Computed values

| compound | case | functional | remark | initial-state ΔBE(O 1s) vs. the O mean in the defect-free film [eV] | initial-state O 1s core-level binding energy shift relative to the same atom in the defect-free structure [eV] |
|---|---|---|---|---|---|
| amorphous oxide with a metal composition of In:Ga:Zn = 5:1:6 | O atom (bonded to 3 In and 1 Zn; 3.87 Å from the defect) at interstitial H (charge +1; as a hydroxyl; nearest metals Zn at 2.4 Å, In at 2.5 Å, In at 2.6 Å, In at 2.7 Å and In at 3.0 Å) | DFT (r2SCAN) | not checked against measurements; a learned potential made the glass; the structure isn't a minimum in HSE06; without the cell's charged background, about 0.2 eV higher per unit of positive charge; with the core hole its sign may differ | 0.13 | 0.11 |
| amorphous In-Ga-Zn oxide (In:Ga:Zn = 10:1:1) | O atom (bonded to 3 In and 1 Ga; 3.47 Å from the defect) at interstitial H (charge -1; as H on metal; nearest metals In at 1.7 Å, Zn at 2.2 Å, Ga at 3.0 Å, In at 3.1 Å and In at 3.5 Å) | DFT (r2SCAN) | not checked against measurements; a learned potential made the glass; usually not the lowest form at this charge; includes a lasting rearrangement of the glass; without the cell's charged background, about 0.2 eV higher per unit of positive charge; with the core hole its sign may differ | 0.07 | 0.18 |
| a-InGaZnO₄ at a low density of 5.24 g/cm³ | O atom (bonded to 1 In and 2 Zn; to 1 In, 1 Ga and 2 Zn without the defect; 3.46 Å from the defect) at an O vacancy with one H 3.1 Å away (charge -1; as H on metal; the missing O was bonded to 1 In, 2 Ga and 1 Zn; the metals nearest to the vacant site are Zn at 1.6 Å, In at 2.0 Å, Ga at 2.3 Å, In at 3.2 Å and Ga at 3.4 Å) | DFT (r2SCAN) | not checked against measurements; a learned potential made the glass; it may ionize in a larger cell; metals trap two of the electrons, and in HSE06 such forms are almost never as stable as charge +1; without the cell's charged background, about 0.2 eV higher per unit of positive charge; with the core hole its sign may differ | -1.03 | -0.77 |
| amorphous Ga-Zn oxide (Ga:Zn = 1:5) | O atom (bonded to 1 Ga and 2 Zn; 2.86 Å from the defect) at an O vacancy holding one H (charge +1; as H on metal; the missing O was bonded to 1 Ga and 3 Zn; nearest metals Zn at 1.7 Å, Zn at 2.1 Å, Zn at 2.2 Å, Ga at 3.0 Å and Zn at 3.4 Å) | DFT (r2SCAN) | not checked against measurements; a learned potential made the glass; without the cell's charged background, about 0.2 eV higher per unit of positive charge; with the core hole its sign may differ | 0.16 | 0.48 |
| amorphous oxide of In and Ga in the atomic ratio 1:5 | O atom (bonded to 2 In and 1 Ga; 3.12 Å from the defect) at an O vacancy (charge 0; the missing O was bonded to 1 In and 2 Ga; nearest metals Ga at 1.5 Å, Ga at 1.7 Å, In at 2.2 Å, Ga at 3.5 Å and Ga at 3.6 Å) | DFT (r2SCAN) | not checked against measurements; a learned potential made the glass; with the core hole its sign may differ | -0.93 | -0.04 |
| amorphous oxide of In and Ga in the atomic ratio 1:2 | O atom (bonded to 2 In and 1 Ga; to 2 In and 2 Ga without the defect; 3.47 Å from the defect) at interstitial H (charge +1; as a hydroxyl; nearest metals Ga at 2.4 Å, Ga at 2.5 Å, In at 2.6 Å, Ga at 2.9 Å and In at 3.3 Å) | DFT (r2SCAN) | not checked against measurements; a learned potential made the glass; includes a lasting rearrangement of the glass; without the cell's charged background, about 0.2 eV higher per unit of positive charge; with the core hole its sign may differ | -0.84 | -0.80 |
| amorphous oxide with a metal composition of In:Ga:Zn = 2:3:1 | O atom (bonded to 1 In, 1 Ga and 2 Zn; to 1 Ga and 2 Zn without the defect; 3.22 Å from the defect) at an O vacancy holding two H (charge +2; as one H on metal and a hydroxyl; the missing O was bonded to 2 In and 1 Ga; nearest metals Ga at 1.8 Å, In at 2.1 Å, In at 2.5 Å, Ga at 2.9 Å and Zn at 3.1 Å) | DFT (r2SCAN) | not checked against measurements; a learned potential made the glass; without the cell's charged background, about 0.2 eV higher per unit of positive charge; with the core hole its sign may differ | 0.33 | 0.97 |
| amorphous In-Ga-Zn oxide (In:Ga:Zn = 3:1:1) | O atom (bonded to 2 In and 2 Ga; 2.91 Å from the defect) at interstitial H (charge +1; as a hydroxyl; nearest metals Ga at 2.4 Å, Zn at 2.4 Å, Zn at 2.7 Å, In at 3.0 Å and In at 3.2 Å) | DFT (r2SCAN) | not checked against measurements; a learned potential made the glass; without the cell's charged background, about 0.2 eV higher per unit of positive charge; with the core hole its sign may differ | -0.15 | 0.22 |
| amorphous oxide with a metal composition of In:Ga:Zn = 1:1:4 | O atom (bonded to 1 In, 1 Ga and 2 Zn; to 1 In, 1 Ga and 1 Zn without the defect; 3.79 Å from the defect) at interstitial H (charge -1; as a hydroxyl; nearest metals Zn at 2.3 Å, Zn at 2.7 Å, Zn at 2.7 Å, Ga at 2.8 Å and In at 2.8 Å) | DFT (r2SCAN) | not checked against measurements; a learned potential made the glass; metals trap two of the electrons, and in HSE06 such forms are almost never as stable as charge +1; includes a lasting rearrangement of the glass; without the cell's charged background, about 0.2 eV higher per unit of positive charge; with the core hole its sign may differ | 0.63 | 0.71 |
| amorphous oxide with a metal composition of In:Ga:Zn = 1:3:2 | O atom (bonded to 1 In and 2 Ga; 2.53 Å from the defect) at an O vacancy (charge +2; the missing O was bonded to 1 In, 2 Ga and 1 Zn; nearest metals In at 2.0 Å, Ga at 2.3 Å, Zn at 2.4 Å, Ga at 2.4 Å and In at 2.7 Å) | DFT (r2SCAN) | not checked against measurements; a learned potential made the glass; includes a lasting rearrangement of the glass; without the cell's charged background, about 0.2 eV higher per unit of positive charge; with the core hole its sign may differ | 0.19 | 0.44 |
| amorphous In-Ga-Zn oxide (In:Ga:Zn = 2:1:3) | O atom (bonded to 2 In and 2 Zn; 2.17 Å from the defect) at an O vacancy holding two H (charge +2; as one H on metal and a hydroxyl; the missing O was bonded to 4 In; nearest metals In at 2.2 Å, In at 2.2 Å, In at 2.5 Å, Zn at 3.0 Å and In at 3.1 Å) | DFT (r2SCAN) | not checked against measurements; a learned potential made the glass; includes a lasting rearrangement of the glass; without the cell's charged background, about 0.2 eV higher per unit of positive charge; with the core hole its sign may differ | 0.04 | 0.32 |
| amorphous Ga₂O₃ (a-Ga₂O₃) | O atom (bonded to 3 Ga; 2.93 Å from the defect) at an O vacancy holding one H (charge +1; as H on metal; the missing O was bonded to 3 Ga; nearest metals Ga at 1.9 Å, Ga at 1.9 Å, Ga at 2.2 Å, Ga at 3.2 Å and Ga at 3.4 Å) | DFT (r2SCAN) | not checked against measurements; a learned potential made the glass; without the cell's charged background, about 0.2 eV higher per unit of positive charge; with the core hole its sign may differ | 0.59 | 0.12 |
| amorphous In-Ga-Zn oxide (In:Ga:Zn = 2:1:2) | O atom (bonded to 1 In and 2 Ga; 3.43 Å from the defect) at an O vacancy (charge +2; the missing O was bonded to 2 In and 1 Ga; nearest metals Ga at 2.0 Å, In at 2.4 Å, In at 2.4 Å, Zn at 3.1 Å and Ga at 3.3 Å) | DFT (r2SCAN) | not checked against measurements; a learned potential made the glass; without the cell's charged background, about 0.2 eV higher per unit of positive charge; with the core hole its sign may differ | 0.59 | 0.52 |
| amorphous oxide with a metal composition of In:Ga:Zn = 1:4:1 | O atom (bonded to 1 In and 2 Ga; 2.78 Å from the defect) at an O vacancy holding two H (charge +2; as one H on metal and a hydroxyl; the missing O was bonded to 1 In, 1 Ga and 2 Zn; nearest metals Zn at 1.9 Å, Zn at 2.0 Å, Ga at 2.2 Å, In at 2.4 Å and Ga at 3.5 Å) | DFT (r2SCAN) | not checked against measurements; a learned potential made the glass; the structure isn't a minimum in HSE06; without the cell's charged background, about 0.2 eV higher per unit of positive charge; with the core hole its sign may differ | 0.58 | 0.00 |
| amorphous oxide with a metal composition of In:Ga:Zn = 3:2:1 | O atom (bonded to 1 In, 2 Ga and 1 Zn; 3.04 Å from the defect) at an O vacancy with one H 2.8 Å away (charge -1; as H on metal; the missing O was bonded to 4 In; the metals nearest to the vacant site are In at 1.7 Å, In at 2.0 Å, In at 2.2 Å, In at 2.4 Å and Ga at 3.4 Å) | DFT (r2SCAN) | not checked against measurements; a learned potential made the glass; it may ionize in a larger cell; metals trap two of the electrons, and in HSE06 such forms are almost never as stable as charge +1; without the cell's charged background, about 0.2 eV higher per unit of positive charge; with the core hole its sign may differ | 0.57 | -0.06 |
| amorphous oxide of In and Zn in the atomic ratio 1:2 | O atom (bonded to 2 In and 2 Zn; 2.59 Å from the defect) at interstitial H (charge -1; as H on metal; nearest metals Zn at 1.6 Å, In at 2.2 Å, Zn at 2.4 Å, Zn at 3.1 Å and In at 3.3 Å) | DFT (r2SCAN) | not checked against measurements; a learned potential made the glass; usually not the lowest form at this charge; without the cell's charged background, about 0.2 eV higher per unit of positive charge; with the core hole its sign may differ | 0.07 | -0.24 |